Simulation summary

formula & case & theory & remark & result \\
\hline
the aqueous cleavage of the Si-O bond of Si(CH3)(OH)2-OSiH3 (a cluster model of a low-k organosilicate) by HF2⁻ & 1 further explicit water, etchant at 1 mol/L, associative path & ωB97M-V/SMD//B3LYP-D4 & this method missed its lab check; with so few waters the separated reactants lie too high, so the etchant seems too reactive & reactant-complex free energy at 25 °C, referenced to the free reactants 8.5 kJ mol⁻¹; Gibbs energy of activation Δ‡G for TS1 measured from the isolated reactants (formation of the Si-F bond, 25 °C) 52.6 kJ mol⁻¹; relative Gibbs energy of the intermediate adduct (25 °C, separated reactants taken as zero) 41.0 kJ mol⁻¹; free-energy change from the separated reactants to the second transition state (Si–O bond scission accompanied by hydrogen transfer) at 25 °C 51.5 kJ mol⁻¹; Gibbs free energy change from the separated reactants to the product complex at 25 °C 6.1 kJ mol⁻¹ \\
breaking of the Hf-O bond by HCl(aq) in hafnium silicate modeled as the cluster Hf(OSiH$_{3}$)$_{2}$(OH)-OSiH$_{3}$ & 3 extra explicit H2O, [preassociated etchant] = 1 M, via initial coordination of the entering group to the metal & r2SCAN-D4/SMD//B3LYP-D4 & this method missed its lab check; includes the metal's uptake of water; the metal may hold too few waters; forms with a further bridge, which can be much lower, were left out & reactant-complex free energy at 25 °C, referenced to the free reactants -76.4 kJ mol⁻¹; Gibbs energy of activation Δ‡G for TS1 measured from the isolated reactants (formation of the Hf-Cl bond, 25 °C) -28.5 kJ mol⁻¹; free-energy difference at 25 °C (first intermediate, with the bond intact and a non-water entering group attached to the metal, minus separated reactants) -71.5 kJ mol⁻¹; G$_{rel}$ of the 2nd TS (2 H transfers, T = 25 °C, zero at isolated reactants) -37.3 kJ mol⁻¹; ΔG of the second intermediate vs. separated reactants (bond intact, new ligand other than H2O on the metal, 25 °C) -36.4 kJ mol⁻¹; TS3 free energy vs. free reactants (Hf-O bond rupture, 25 °C) -5.1 kJ mol⁻¹ \\
the aqueous cleavage of the Ge-O bond of Ge(OH)3-OGe(OH)3 (a cluster model of GeO2) by acid hydrolysis with H3O⁺ & no further explicit waters, etchant at 1 mol/L, associative path & PBE0-D3(BJ)/SMD//B3LYP-D4 & this method missed its lab check; with so few waters the separated reactants lie too high, so the etchant seems too reactive & reactant-complex free energy at 25 °C, referenced to the free reactants -30.1 kJ mol⁻¹; ΔG at 25 °C from the separated reactants to the first transition state (Ge–O bond formation with hydrogen transfer) 36.2 kJ mol⁻¹; relative Gibbs energy of the intermediate adduct (25 °C, separated reactants taken as zero) -0.6 kJ mol⁻¹; free energy of the second transition state (Ge–O bond breaking) relative to the isolated reactants at 25 °C 29.9 kJ mol⁻¹; Gibbs free energy change from the separated reactants to the product complex at 25 °C 1.3 kJ mol⁻¹ \\
the aqueous cleavage of the Si-N bond of SiF2-NH in the ring SiF2NH(SiH2NH) (a cluster model of silicon nitride) by HF2⁻ & 3 further explicit waters, etchant at 1 mol/L, associative path & DLPNO-CCSD(T)/CBS//B3LYP-D4 plus ωB97M-V/SMD solvation & this method missed its lab check & reactant-complex free energy at 25 °C, referenced to the free reactants 28.0 kJ mol⁻¹; ΔG of the first intermediate (adduct) vs. separated reactants at 25 °C -9.4 kJ mol⁻¹; G$_{rel}$ of the 2nd TS (2 H transfers, T = 25 °C, zero at isolated reactants) -7.4 kJ mol⁻¹; relative Gibbs energy of the adduct INT2 (25 °C, separated reactants as zero) -70.7 kJ mol⁻¹; Gibbs energy of the third reaction intermediate (adduct) minus the summed Gibbs energies of the individual reactants at 25 °C -72.0 kJ mol⁻¹; TS3 free energy vs. free reactants (Si-N bond rupture, 25 °C) -69.7 kJ mol⁻¹ \\
rupture of the Si–N bond of Si(OSiH$_{3}$)$_{2}$(NH$_{2}$)-NHSiH$_{3}$ (a model cluster for silicon oxynitride) by a water molecule with the aid of NH$_{3}$ in aqueous solution & 3 added explicit waters, c(etchant) = 1 mol/L, along the associative path & LC-ωPBE-D3(BJ)/SMD//B3LYP-D4 & this method missed its lab check & reactant-complex free energy at 25 °C, referenced to the free reactants 28.0 kJ mol⁻¹; ΔG at 25 °C from the separated reactants to the first transition state (Si–O bond formation with hydrogen transfer) 43.3 kJ mol⁻¹; ΔG of the first intermediate (adduct) vs. separated reactants at 25 °C 40.0 kJ mol⁻¹; relative free energy of the second transition structure (H transfer) at 25 °C, with the sum of the isolated reactants set to zero 44.0 kJ mol⁻¹; relative Gibbs energy of the adduct INT2 (25 °C, separated reactants as zero) -1.2 kJ mol⁻¹; Gibbs energy of the third reaction intermediate (adduct) minus the summed Gibbs energies of the individual reactants at 25 °C 11.9 kJ mol⁻¹ \\
the aqueous cleavage of the Ge-Ge bond of GeH2(GeH3)-GeH3 (a cluster model of germanium) by water & 1 further explicit water, in pure water, direct path with no adduct & r2SCAN-D4/SMD//B3LYP-D4 & this method missed its lab check & reactant-complex free energy at 25 °C, referenced to the free reactants 19.2 kJ mol⁻¹; TS ΔG relative to infinitely separated reactants, Ge-O bond formation, Ge-Ge bond cleavage and H transfer, 25 °C 183.2 kJ mol⁻¹; Gibbs free energy change from the separated reactants to the product complex at 25 °C 39.4 kJ mol⁻¹ \\
aqueous cleavage of the Si-H bond of Si-H at a corner of a ten-atom cage cut from silicon and capped with H, as on a (111) face (a cluster model of silicon) by acid hydrolysis with H3O⁺ & microsolvated by 3 additional H2O, c(etchant) = 1 mol/L, direct path without an adduct & r2SCAN-D4/SMD//B3LYP-D4 & this method missed its lab check; probably too high, as the hydronium must stay beside the bond & reactant-complex free energy at 25 °C, referenced to the free reactants 33.4 kJ mol⁻¹; ΔG‡ vs. separated reactants (Si–O formation, Si–H cleavage, 2 H transfers, 25 °C) 165.0 kJ mol⁻¹; Gibbs free energy change from the separated reactants to the product complex at 25 °C -1.5 kJ mol⁻¹ \\
Si–N bond cleavage in Si(CH$_{3}$)$_{3}$-NHSiH$_{3}$ (a cluster model of SiCN) by H$_{2}$F$_{3}$⁻ in aqueous solution & microsolvated by 3 additional H2O, c(etchant) = 1 mol/L, direct path without an adduct & LC-ωPBE-D3(BJ)/SMD//B3LYP-D4 & this method missed its lab check & reactant-complex free energy at 25 °C, referenced to the free reactants 17.1 kJ mol⁻¹; Gibbs energy of activation Δ‡G at 25 °C referenced to the separated reactants (Si–F bond making, Si–N bond breaking, hydrogen transfer) 54.7 kJ mol⁻¹; Gibbs free energy change from the separated reactants to the product complex at 25 °C -1.7 kJ mol⁻¹ \\
cleavage of the Si–O bond in Si(C$_{2}$H$_{5}$)(CH$_{3}$)$_{2}$-OSiH$_{3}$ (a model cluster for a silylated oxide or low-k dielectric) by aqueous OH⁻ & 3 added explicit waters, c(etchant) = 1 mol/L, along the associative path & r2SCAN-D4/SMD//B3LYP-D4 & this method missed its lab check & reactant-complex free energy at 25 °C, referenced to the free reactants 28.7 kJ mol⁻¹; Gibbs energy of activation Δ‡G for TS1 measured from the isolated reactants (formation of the Si-O bond, 25 °C) 70.2 kJ mol⁻¹; relative Gibbs energy of the intermediate adduct (25 °C, separated reactants taken as zero) 68.3 kJ mol⁻¹; free energy of the second transition state (Si–O bond breaking) relative to the isolated reactants at 25 °C 72.2 kJ mol⁻¹; Gibbs free energy change from the separated reactants to the product complex at 25 °C -2.6 kJ mol⁻¹ \\
H$_{3}$PO$_{4}$-mediated Hf–O bond scission in the HfO$_{2}$ model cluster HfF$_{3}$-OHf(OH)$_{3}$ in water & 3 additional explicit H₂O, etchant at 1 mol L⁻¹, path starting with binding of the new group at the metal center & r2SCAN-D4/SMD//B3LYP-D4 & this method missed its lab check; includes the metal's uptake of water; the metal may hold too few waters; forms with a further bridge, which can be much lower, were left out & reactant-complex free energy at 25 °C, referenced to the free reactants -109.2 kJ mol⁻¹; free-energy difference at 25 °C (first intermediate, with the bond intact and a non-water entering group attached to the metal, minus separated reactants) -148.3 kJ mol⁻¹; relative free energy of the second transition structure (H transfer) at 25 °C, with the sum of the isolated reactants set to zero -138.5 kJ mol⁻¹; ΔG of the second intermediate vs. separated reactants (bond intact, new ligand other than H2O on the metal, 25 °C) -156.8 kJ mol⁻¹; TS3 free energy vs. free reactants (Hf-O bond rupture, 25 °C) -112.0 kJ mol⁻¹; Gibbs free energy change from the separated reactants to the product complex at 25 °C -126.2 kJ mol⁻¹ \\
attack of H$_{3}$PO$_{4}$ on Sn(CH$_{3}$)$_{2}$(OH)-OSn(OH)$_{2}$CH$_{3}$ (a cluster representing a tin-oxo resist) that breaks the Sn–O bond in water & 3 additional explicit H₂O, etchant at 1 mol L⁻¹, path starting with binding of the new group at the metal center & PBE0-D3(BJ)/SMD//B3LYP-D4 & this method missed its lab check; includes the metal's uptake of water; the metal may hold too few waters; forms with a further bridge, which can be much lower, were left out & reactant-complex free energy at 25 °C, referenced to the free reactants -36.5 kJ mol⁻¹; Gibbs energy of the first transition state relative to the separated reactants (Sn-O forms and Sn-O breaks, 25 °C) -5.7 kJ/mol; free energy at 25 °C of the intermediate with the bond unbroken and a new non-aqua ligand on the metal centre, relative to the isolated reactants -47.1 kJ mol⁻¹; Gibbs free energy change from the separated reactants to the product complex at 25 °C -38.5 kJ mol⁻¹ \\
H$_{3}$PO$_{4}$-mediated Si–O bond scission in the SiO$_{2}$ model cluster Si(OH)$_{3}$-OSiH$_{3}$ in water & no extra explicit H2O, [etchant] = 1 M, associative mechanism & DLPNO-CCSD(T)/CBS//B3LYP-D4 plus ωB97M-V/SMD solvation & this method missed its lab check & reactant-complex free energy at 25 °C, referenced to the free reactants 14.9 kJ mol⁻¹; ΔG at 25 °C from the separated reactants to the first transition state (Si–O bond formation with hydrogen transfer) 85.0 kJ mol⁻¹; relative Gibbs energy of the intermediate adduct (25 °C, separated reactants taken as zero) 61.6 kJ mol⁻¹; Gibbs free energy change from the separated reactants to the product complex at 25 °C 27.7 kJ mol⁻¹ \\
rupture of the Si–N linkage upon HF$_{2}$⁻ attack on SiF$_{3}$–NHSi(NH$_{2}$)$_{3}$ (a molecular model of silicon nitride) in aqueous media & 3 added explicit waters, c(etchant) = 1 mol/L, along the associative path & ωB97M-V/C-PCM//B3LYP-D4 & this method missed its lab check & reactant-complex free energy at 25 °C, referenced to the free reactants 34.0 kJ mol⁻¹; Gibbs energy of activation Δ‡G for TS1 measured from the isolated reactants (formation of the Si-F bond, 25 °C) 48.6 kJ mol⁻¹; ΔG of the first intermediate (adduct) vs. separated reactants at 25 °C -25.6 kJ mol⁻¹; relative free energy of TS2 at 25 °C (Si-F bond formation, separated reactants taken as zero) 5.4 kJ mol⁻¹; relative Gibbs energy of the adduct INT2 (25 °C, separated reactants as zero) -36.2 kJ mol⁻¹; Gibbs free energy of TS3 (H transfer) relative to the separated reactants at 25 °C -7.0 kJ mol⁻¹ \\
NH$_{3}$-promoted Si–O hydrolysis in water of Si(CH$_{3}$)$_{2}$(OH)-OSiH$_{3}$ (a cluster model of low-k organosilicate glass) & 3 added explicit waters, c(etchant) = 1 mol/L, along the associative path & LC-ωPBE-D3(BJ)/SMD//B3LYP-D4 & this method missed its lab check & reactant-complex free energy at 25 °C, referenced to the free reactants 23.9 kJ mol⁻¹; relative Gibbs energy of the intermediate adduct (25 °C, separated reactants taken as zero) 80.7 kJ mol⁻¹; free energy of the second transition state (Si–O bond breaking) relative to the isolated reactants at 25 °C 84.2 kJ mol⁻¹; Gibbs free energy change from the separated reactants to the product complex at 25 °C 28.7 kJ mol⁻¹ \\
HF-mediated Si–O bond scission in the SiO$_{2}$ model cluster SiF$_{3}$-OSi(OH)$_{3}$ in water & no extra explicit H2O, [etchant] = 1 M, associative mechanism & ωB97M-V/SMD//B3LYP-D4 & this method missed its lab check & reactant-complex free energy at 25 °C, referenced to the free reactants 10.1 kJ mol⁻¹; ΔG at 25 °C from the separated reactants to the first transition state (Si–F bond formation with hydrogen transfer) 101.8 kJ mol⁻¹; relative Gibbs energy of the intermediate adduct (25 °C, separated reactants taken as zero) 15.4 kJ mol⁻¹; Gibbs free energy change from the separated reactants to the product complex at 25 °C 15.8 kJ mol⁻¹ \\
hydrolysis of the Si–O bond in SiF$_{3}$-OAl(OH)$_{2}$(H$_{2}$O) (aluminum silicate cluster model) by water in aqueous solution & pure water, 3 explicit water molecules added, via the associative pathway & ωB97M-V/SMD//B3LYP-D4 & this method missed its lab check; includes the metal's uptake of water; the metal may hold too few waters; forms with a further bridge, which can be much lower, were left out & reactant-complex free energy at 25 °C, referenced to the free reactants -14.9 kJ mol⁻¹; ΔG at 25 °C from the separated reactants to the first transition state (Si–O bond formation with hydrogen transfer) 14.4 kJ mol⁻¹; ΔG of the first intermediate (adduct) vs. separated reactants at 25 °C -13.4 kJ mol⁻¹; relative free energy of the second transition structure (H transfer) at 25 °C, with the sum of the isolated reactants set to zero 14.8 kJ mol⁻¹; relative Gibbs energy of the adduct INT2 (25 °C, separated reactants as zero) 7.2 kJ mol⁻¹; TS3 free energy vs. free reactants (Si-O bond rupture, 25 °C) 26.7 kJ mol⁻¹ \\
the aqueous cleavage of the Si-C bond of Si(OH)2F-CH2SiH3 (a cluster model of SiC or SiCO) by HF with H3O⁺ & 3 further explicit waters, etchant at 1 mol/L, its parts already together, associative path & r2SCAN-D4/SMD//B3LYP-D4 & this method missed its lab check & reactant-complex free energy at 25 °C, referenced to the free reactants 24.7 kJ mol⁻¹; ΔG at 25 °C from the separated reactants to the first transition state (Si–F bond formation with hydrogen transfer) 51.5 kJ mol⁻¹; relative Gibbs energy of the intermediate adduct (25 °C, separated reactants taken as zero) 34.8 kJ mol⁻¹; ΔG(isolated reactants → transition state 2) for Si–C cleavage accompanied by H transfer at 25 °C 138.0 kJ mol⁻¹; Gibbs free energy change from the separated reactants to the product complex at 25 °C -70.9 kJ mol⁻¹ \\
aqueous oxidation of the Si-Ge bond of Si(OH)-Ge at a corner of a ten-atom cage cut from silicon and capped with H, as on a (111) face, with Si elsewhere (a cluster model of SiGe) by HO2⁻ & extra explicit H2O: 3, etchant: 1 mol/L, reaction type: multistep oxidation & r2SCAN-D4/SMD//B3LYP-D4 & this method missed its lab check & reactant-complex free energy at 25 °C, referenced to the free reactants -24.7 kJ mol⁻¹; Gibbs energy of activation Δ‡G for TS1 measured from the isolated reactants (formation of the Si-O bond, 25 °C) 21.6 kJ mol⁻¹; relative Gibbs energy of the intermediate adduct (25 °C, separated reactants taken as zero) -9.0 kJ mol⁻¹; ΔG(isolated reactants → TS2) at 25 °C (Ge-O forms while Si-Ge and O-O break in TS2) -16.3 kJ mol⁻¹; Gibbs free energy change from the separated reactants to the product complex at 25 °C -428.3 kJ mol⁻¹ \\
acidic H$_{3}$O⁺-promoted hydrolysis of GeH(GeH$_{3}$)(OH)-GeH$_{3}$ in water breaking the Ge-Ge bond (cluster model of Ge) & microsolvated by 3 additional H2O, c(etchant) = 1 mol/L, direct path without an adduct & ωB97M-V/C-PCM//B3LYP-D4 & this method missed its lab check; probably too high, as the hydronium must stay beside the bond & reactant-complex free energy at 25 °C, referenced to the free reactants 27.1 kJ mol⁻¹; TS ΔG relative to infinitely separated reactants, Ge-O bond formation, Ge-Ge bond cleavage and H transfer, 25 °C 188.2 kJ mol⁻¹; Gibbs free energy change from the separated reactants to the product complex at 25 °C 38.9 kJ mol⁻¹ \\
the aqueous cleavage of the Hf-O bond of Hf(OH)3-OAl(OH)2(H2O) (a cluster model of doped or mixed HfO2) by HCl & 3 further explicit waters, etchant at 1 mol/L, its parts already together, direct path with no adduct & LC-ωPBE-D3(BJ)/SMD//B3LYP-D4 & this method missed its lab check; includes the metal's uptake of water; the metal may hold too few waters; forms with a further bridge, which can be much lower, were left out & reactant-complex free energy at 25 °C, referenced to the free reactants -99.7 kJ mol⁻¹; ΔG(separated reactants → TS, 25 °C) for concerted Hf–Cl formation and Hf–O cleavage -49.4 kJ mol⁻¹; Gibbs free energy change from the separated reactants to the product complex at 25 °C -97.8 kJ mol⁻¹ \\
HF-mediated Si–N bond cleavage in the Si(NH$_{2}$)$_{2}$(OH)-NHSiH$_{3}$ cluster model of SiN_x in water & 4 added explicit waters, c(etchant) = 1 mol/L, along the associative path & ωB97M-V/SMD//B3LYP-D4 & this method missed its lab check & reactant-complex free energy at 25 °C, referenced to the free reactants -1.7 kJ mol⁻¹; Gibbs energy of activation Δ‡G for TS1 measured from the isolated reactants (formation of the Si-F bond, 25 °C) 7.2 kJ mol⁻¹; ΔG of the first intermediate (adduct) vs. separated reactants at 25 °C -44.0 kJ mol⁻¹; relative free energy of the second transition structure (H transfer) at 25 °C, with the sum of the isolated reactants set to zero 12.5 kJ mol⁻¹; relative Gibbs energy of the adduct INT2 (25 °C, separated reactants as zero) 8.8 kJ mol⁻¹; free energy of the third transition state (2 hydrogen transfers) relative to the isolated reactants at 25 °C 13.0 kJ mol⁻¹ \\
the aqueous cleavage of the Si-O bond of Si(CH3)(OH)2-OSiH3 (a cluster model of a low-k organosilicate) by HF & 1 further explicit water, etchant at 1 mol/L, associative path & LC-ωPBE-D3(BJ)/SMD//B3LYP-D4 & this method missed its lab check & reactant-complex free energy at 25 °C, referenced to the free reactants 21.2 kJ mol⁻¹; ΔG(separated reactants → TS1) for Si-F formation with 2 H transfers at 25 °C 90.9 kJ mol⁻¹; relative Gibbs energy of the intermediate adduct (25 °C, separated reactants taken as zero) 61.6 kJ mol⁻¹; free energy at 25 °C of the transition state TS2 for Si–O cleavage with 2-fold H transfer relative to the reactants at infinite separation 81.4 kJ mol⁻¹; Gibbs free energy change from the separated reactants to the product complex at 25 °C 10.4 kJ mol⁻¹ \\
aqueous cleavage of the Si-O bond of SiH2(SiH3)-OH (a cluster model of silicon) by acid hydrolysis with H3O⁺ & 3 added explicit waters, c(etchant) = 1 mol/L, along the associative path & r2SCAN-D4/SMD//B3LYP-D4 & this method missed its lab check; probably too high, as the hydronium must stay beside the bond & reactant-complex free energy at 25 °C, referenced to the free reactants 24.3 kJ mol⁻¹; relative Gibbs energy of the intermediate adduct (25 °C, separated reactants taken as zero) 49.6 kJ mol⁻¹; Gibbs free energy change from the separated reactants to the product complex at 25 °C 27.3 kJ mol⁻¹ \\
the aqueous cleavage of the B-O bond of BF2-OSi(OH)3 (a cluster model of borosilicate glass) by H2PO4⁻ & 3 further explicit waters, etchant at 1 mol/L, associative path & PBE0-D3(BJ)/SMD//B3LYP-D4 & this method missed its lab check & reactant-complex free energy at 25 °C, referenced to the free reactants -4.6 kJ mol⁻¹; relative Gibbs energy of the intermediate adduct (25 °C, separated reactants taken as zero) -62.6 kJ mol⁻¹; Gibbs free energy change from the separated reactants to the product complex at 25 °C -61.8 kJ mol⁻¹ \\